We ran r2SCAN+U on Tl2V5O13 (I4mm) and found that its average partial charge on thallium by Bader partitioning is 0.89 e, its average partial charge on vanadium by Bader partitioning is 2.26 e and its average partial charge on oxygen by Bader partitioning is -1.01 e.

We ran DFT-r2SCAN on Y3MgRhIr2In2 (Amm2) and found that its average partial charge on yttrium by Bader partitioning is 1.68 e, its average partial charge on magnesium by Bader partitioning is 1.45 e, its average partial charge on rhodium by Bader partitioning is -1.88 e, its average partial charge on iridium by Bader partitioning is -2.28 e and its average partial charge on indium by Bader partitioning is -0.02 e.

When Na$_{2}$GaPuBr$_{6}$ (#146) is calculated with r2SCAN+U, the average partial charge on sodium by Bader partitioning is 0.88 e, the average partial charge on gallium by Bader partitioning is 0.70 e, the average partial charge on plutonium by Bader partitioning is 1.95 e and the average partial charge on bromine by Bader partitioning is -0.74 e.

We ran DFT-r2SCAN on Ti$_{2}$FeRu$_{2}$Rh$_{3}$B$_{2}$ (#55) and found that its average partial charge on titanium by Bader partitioning is 1.56 e, its average partial charge on iron by Bader partitioning is 0.56 e, its average partial charge on ruthenium by Bader partitioning is -0.63 e, its average partial charge on rhodium by Bader partitioning is -0.70 e and its average partial charge on boron by Bader partitioning is -0.16 e.

We ran DFT-r2SCAN on Zr6O (P-31c) and found that its average partial charge on zirconium by Bader partitioning is 0.25 e and its average partial charge on oxygen by Bader partitioning is -1.50 e.

We ran DFT-r2SCAN on Ca$_{2}$Au (#12) and found that its average partial charge on calcium by Bader partitioning is 1.09 e and its average partial charge on gold by Bader partitioning is -2.19 e.

When SrY2S4 (I-42d) is calculated with DFT-r2SCAN, the average partial charge on strontium by Bader partitioning is 1.51 e, the average partial charge on yttrium by Bader partitioning is 2.03 e and the average partial charge on sulfur by Bader partitioning is -1.39 e.

We ran r2SCAN+rVV10 on Ni$_{5}$SbSe$_{2}$ (#139) and found that its average partial charge on nickel by Bader partitioning is 0.07 e, its average partial charge on antimony by Bader partitioning is 0.34 e and its average partial charge on selenium by Bader partitioning is -0.35 e.

When ZnV$_{2}$O$_{4}$ (#1) is calculated with r2SCAN+U, the average partial charge on zinc by Bader partitioning is 1.34 e, the average partial charge on vanadium by Bader partitioning is 1.93 e and the average partial charge on oxygen by Bader partitioning is -1.30 e.

When PdCu$_{2}$Ag (#123) is calculated with DFT-r2SCAN, the average partial charge on palladium by Bader partitioning is -0.33 e, the average partial charge on copper by Bader partitioning is 0.19 e and the average partial charge on silver by Bader partitioning is -0.04 e.

We ran r2SCAN+rVV10 on C14H18N2O3S (P-1) and found that its average partial charge on carbon by Bader partitioning is 0.33 e, its average partial charge on hydrogen by Bader partitioning is 0.09 e, its average partial charge on oxygen by Bader partitioning is -1.21 e, its average partial charge on nitrogen by Bader partitioning is -1.32 e and its average partial charge on sulfur by Bader partitioning is 0.06 e.

We ran DFT-r2SCAN on Mg$_{14}$SnBi (#38) and found that its average partial charge on magnesium by Bader partitioning is 0.29 e, its average partial charge on tin by Bader partitioning is -2.11 e and its average partial charge on bismuth by Bader partitioning is -1.99 e.

When RuRhSn$_{4}$ (#140) is calculated with DFT-r2SCAN, the average partial charge on ruthenium by Bader partitioning is -0.71 e, the average partial charge on rhodium by Bader partitioning is -0.71 e and the average partial charge on tin by Bader partitioning is 0.36 e.

We ran r2SCAN+rVV10 on C$_{10}$H$_{6}$N$_{4}$O$_{4}$S$_{2}$ (#14) and found that its average partial charge on carbon by Bader partitioning is 0.27 e, its average partial charge on hydrogen by Bader partitioning is 0.13 e, its average partial charge on oxygen by Bader partitioning is -0.51 e, its average partial charge on nitrogen by Bader partitioning is -0.47 e and its average partial charge on sulfur by Bader partitioning is 0.19 e.

We ran DFT-r2SCAN on Ta$_{2}$MoIr (#225) and found that its average partial charge on tantalum by Bader partitioning is 1.17 e, its average partial charge on molybdenum by Bader partitioning is -0.38 e and its average partial charge on iridium by Bader partitioning is -1.96 e.

We ran r2SCAN+rVV10 on C13H14Cl2N4OZn (P2/c) and found that its average partial charge on zinc by Bader partitioning is 1.20 e, its average partial charge on carbon by Bader partitioning is 0.37 e, its average partial charge on oxygen by Bader partitioning is -1.30 e, its average partial charge on nitrogen by Bader partitioning is -1.34 e, its average partial charge on hydrogen by Bader partitioning is 0.14 e and its average partial charge on chlorine by Bader partitioning is -0.68 e.

We ran DFT-r2SCAN on MgAgAs-type LuNiSb and found that its average partial charge on lutetium by Bader partitioning is 1.59 e, its average partial charge on nickel by Bader partitioning is -0.80 e and its average partial charge on antimony by Bader partitioning is -0.79 e.

We ran r2SCAN+U on Rb$_{2}$NaPuCl$_{6}$ (#14) and found that its average partial charge on rubidium by Bader partitioning is 0.88 e, its average partial charge on sodium by Bader partitioning is 0.89 e, its average partial charge on plutonium by Bader partitioning is 2.05 e and its average partial charge on chlorine by Bader partitioning is -0.78 e.

When Fe$_{2}$Ni$_{9}$Ga (#123) is calculated with DFT-r2SCAN, the average partial charge on iron by Bader partitioning is 0.53 e, the average partial charge on nickel by Bader partitioning is -0.17 e and the average partial charge on gallium by Bader partitioning is 0.43 e.

We ran DFT-r2SCAN on ZrNbRu2Si2 (Pm) and found that its average partial charge on zirconium by Bader partitioning is 1.65 e, its average partial charge on niobium by Bader partitioning is 1.22 e, its average partial charge on ruthenium by Bader partitioning is -0.91 e and its average partial charge on silicon by Bader partitioning is -0.53 e.

We ran DFT-r2SCAN on Sr$_{2}$RhCu$_{3}$Sn$_{4}$ (#115) and found that its average partial charge on strontium by Bader partitioning is 1.40 e, its average partial charge on rhodium by Bader partitioning is -0.89 e, its average partial charge on copper by Bader partitioning is -0.40 e and its average partial charge on tin by Bader partitioning is -0.18 e.

We ran DFT-r2SCAN on PdCuSb$_{2}$ (#164) and found that its average partial charge on palladium by Bader partitioning is -0.50 e, its average partial charge on copper by Bader partitioning is 0.06 e and its average partial charge on antimony by Bader partitioning is 0.22 e.

We ran DFT-r2SCAN on tetragonal TbNi9In2 (P4/mbm) and found that its average partial charge on terbium by Bader partitioning is 1.62 e, its average partial charge on nickel by Bader partitioning is -0.27 e and its average partial charge on indium by Bader partitioning is 0.40 e.

When SrAg3Al2 (Pnma) is calculated with DFT-r2SCAN, the average partial charge on strontium by Bader partitioning is 1.42 e, the average partial charge on silver by Bader partitioning is -1.17 e and the average partial charge on aluminum by Bader partitioning is 1.05 e.

When Zr$_{6}$MoAg (#139) is calculated with DFT-r2SCAN, the average partial charge on zirconium by Bader partitioning is 0.44 e, the average partial charge on molybdenum by Bader partitioning is -1.37 e and the average partial charge on silver by Bader partitioning is -1.28 e.

We ran r2SCAN+rVV10 on C$_{18}$H$_{12}$N$_{2}$O$_{4}$ (#15) and found that its average partial charge on carbon by Bader partitioning is 0.01 e, its average partial charge on hydrogen by Bader partitioning is 0.08 e, its average partial charge on oxygen by Bader partitioning is -0.50 e and its average partial charge on nitrogen by Bader partitioning is 0.36 e.

When Na5V3F12 (P-62m) is calculated with r2SCAN+U, the average partial charge on sodium by Bader partitioning is 0.91 e, the average partial charge on vanadium by Bader partitioning is 1.78 e and the average partial charge on fluorine by Bader partitioning is -0.82 e.

When ordered Rb$_{0.5}$K$_{1.5}$SeO$_{4}$ (P$\bar{3}$m1, #164) is calculated with DFT-r2SCAN, the average partial charge on rubidium by Bader partitioning is 0.89 e, the average partial charge on potassium by Bader partitioning is 0.89 e, the average partial charge on selenium by Bader partitioning is 2.95 e and the average partial charge on oxygen by Bader partitioning is -1.18 e.

We ran DFT-r2SCAN on MnCu2Zn8 (P-1) and found that its average partial charge on manganese by Bader partitioning is 0.43 e, its average partial charge on copper by Bader partitioning is -0.23 e and its average partial charge on zinc by Bader partitioning is 0.00 e.

We ran DFT-r2SCAN on orthorhombic CeCo2GeN (Cmcm) and found that its average partial charge on cerium by Bader partitioning is 1.71 e, its average partial charge on cobalt by Bader partitioning is 0.09 e, its average partial charge on germanium by Bader partitioning is -0.41 e and its average partial charge on nitrogen by Bader partitioning is -1.48 e.

We ran r2SCAN+U on TlSr$_{2}$Cu$_{2}$AmO$_{7}$ (#25) and found that its average partial charge on thallium by Bader partitioning is 1.36 e, its average partial charge on strontium by Bader partitioning is 1.62 e, its average partial charge on copper by Bader partitioning is 1.09 e, its average partial charge on americium by Bader partitioning is 2.08 e and its average partial charge on oxygen by Bader partitioning is -1.26 e.

When Mg$_{2}$Rh$_{5}$AgB$_{2}$ (#127) is calculated with DFT-r2SCAN, the average partial charge on magnesium by Bader partitioning is 1.63 e, the average partial charge on rhodium by Bader partitioning is -0.64 e, the average partial charge on silver by Bader partitioning is -0.15 e and the average partial charge on boron by Bader partitioning is 0.06 e.